DFT results

Formula & Symmetry & Method & Result \\
\hline
Sm₂MnGa₆ & Fm3̄m & r²SCAN & unscreened intraband plasma energy 4.43 eV; position of the lowest plasmon resonance 14.26 eV; opaque-surface solar absorptance α_sol 43 %; visible light transmission (VLT) through a 10 nm film 19 %; average imaginary part of the interband relative permittivity (800–2500 nm) 26 \\
Y3PdPtAgIn3 & P-6 & r²SCAN & unscreened intraband plasma energy 3.64 eV; minimum unscreened plasma energy over polarizations 2.75 eV; position of the lowest plasmon resonance 11.66 eV; −ε1/ε2 at 633 nm 0.00; opaque-surface solar absorptance α_sol 43 %; visible light transmission (VLT) through a 10 nm film 24 % \\
Ta₃V₃Rh₂ & R32 & r²SCAN & unscreened intraband plasma energy 3.54 eV; position of the lowest plasmon resonance 10.80 eV; −ε1/ε2 at 633 nm 0.19; opaque-surface solar absorptance α_sol 33 %; visible light transmission (VLT) through a 10 nm film 11 %; spectral width of the indefinite-permittivity range 0.00 eV \\
CaNiAsH₂ & P6₃/mmc & r²SCAN & unscreened intraband plasma energy 4.77 eV; minimum unscreened plasma energy over polarizations 4.04 eV; position of the lowest plasmon resonance 1.71 eV; width of the transparent region above the plasmon frequency 0.00 eV; opaque-surface solar absorptance α_sol 47 %; visible light transmission (VLT) through a 10 nm film 38 % \\
BaZn5Ga7 & Imm2 & r²SCAN & unscreened intraband plasma energy 6.18 eV; minimum unscreened plasma energy over polarizations 5.88 eV; position of the lowest plasmon resonance 12.46 eV; −ε1/ε2 at 633 nm 1.1; opaque-surface solar absorptance α_sol 18 %; visible light transmission (VLT) through a 10 nm film 11 % \\
Rh₂TiGa & I4/mmm & r²SCAN & unscreened intraband plasma energy 4.53 eV; minimum unscreened plasma energy over polarizations 1.48 eV; position of the lowest plasmon resonance 14.46 eV; opaque-surface solar absorptance α_sol 45 %; visible light transmission (VLT) through a 10 nm film 18 %; spectral width of the indefinite-permittivity range 1.00 eV \\
Ca₆Pd₂Si & P6̄2m & r²SCAN & unscreened intraband plasma energy 2.72 eV; minimum unscreened plasma energy over polarizations 2.43 eV; position of the lowest plasmon resonance 9.24 eV; −ε1/ε2 at 633 nm 0.22; opaque-surface solar absorptance α_sol 50 %; visible light transmission (VLT) through a 10 nm film 42 % \\
NiAu₂ & I4/mmm & r²SCAN & unscreened intraband plasma energy 5.24 eV; −ε1/ε2 at 633 nm 0.60; opaque-surface solar absorptance α_sol 32 %; visible light transmission (VLT) through a 10 nm film 26 %; average imaginary part of the interband relative permittivity (800–2500 nm) 46 \\
SrNiGa2 & Cmcm & r²SCAN & unscreened intraband plasma energy 4.38 eV; minimum unscreened plasma energy over polarizations 3.37 eV; position of the lowest plasmon resonance 12.51 eV; −ε1/ε2 at 633 nm 0.45; opaque-surface solar absorptance α_sol 41 %; visible light transmission (VLT) through a 10 nm film 45 % \\
TiV₂Rh₉ & P4/mmm & r²SCAN & unscreened intraband plasma energy 5.46 eV; minimum unscreened plasma energy over polarizations 5.21 eV; position of the lowest plasmon resonance 9.48 eV; −ε1/ε2 at 633 nm 0.04; opaque-surface solar absorptance α_sol 29 %; visible light transmission (VLT) through a 10 nm film 5 % \\
Hf2TaC2 & C2/c & r²SCAN & unscreened intraband plasma energy 3.89 eV; minimum unscreened plasma energy over polarizations 3.20 eV; position of the lowest plasmon resonance 21.41 eV; opaque-surface solar absorptance α_sol 50 %; visible light transmission (VLT) through a 10 nm film 33 %; spectral width of the indefinite-permittivity range 0.00 eV \\
HfTi2TaN4 & P2/m & r²SCAN & unscreened intraband plasma energy 7.91 eV; minimum unscreened plasma energy over polarizations 7.44 eV; position of the lowest plasmon resonance 15.64 eV; −ε1/ε2 at 633 nm 4.3; opaque-surface solar absorptance α_sol 16 %; visible light transmission (VLT) through a 10 nm film 56 % \\
NiSbAs & Pmn21 & r²SCAN & unscreened intraband plasma energy 4.37 eV; minimum unscreened plasma energy over polarizations 3.92 eV; position of the lowest plasmon resonance 18.51 eV; opaque-surface solar absorptance α_sol 41 %; visible light transmission (VLT) through a 10 nm film 13 %; spectral width of the indefinite-permittivity range 0.00 eV \\
Sc₄RhPt₂Zn & R3̄m & r²SCAN & unscreened intraband plasma energy 4.68 eV; minimum unscreened plasma energy over polarizations 4.50 eV; position of the lowest plasmon resonance 12.52 eV; −ε1/ε2 at 633 nm 0.56; opaque-surface solar absorptance α_sol 40 %; visible light transmission (VLT) through a 10 nm film 50 % \\
MnFeSi₄ & P4/mmm & r²SCAN & unscreened intraband plasma energy 2.14 eV; minimum unscreened plasma energy over polarizations 1.80 eV; opaque-surface solar absorptance α_sol 58 %; visible light transmission (VLT) through a 10 nm film 27 %; average imaginary part of the interband relative permittivity (800–2500 nm) 13 \\
Tm₂Al₃Si₂ & C2/m & r²SCAN & unscreened intraband plasma energy 4.48 eV; minimum unscreened plasma energy over polarizations 4.03 eV; position of the lowest plasmon resonance 15.99 eV; opaque-surface solar absorptance α_sol 41 %; visible light transmission (VLT) through a 10 nm film 15 %; spectral width of the indefinite-permittivity range 0.00 eV \\